Simulation summary

Within PBEsol ΔSCF on r2SCAN+rVV10 geometries, an N atom (bonded to 2 C and Ta, and to Hf of the surface) of intact adsorbed Ta(NMe2)5 on amorphous HfO2 with 6.7 OH per nm² (coverage 0.84 per nm²) (remark: not checked against measurements; one small patch, and a learned potential made the glass; a bond of the surface opens) is found to have a N 1s binding energy shift with respect to N bonded to 2 C and Ta in gaseous pentakis(dimethylamido)tantalum, average of 5 such atoms of -0.36 eV.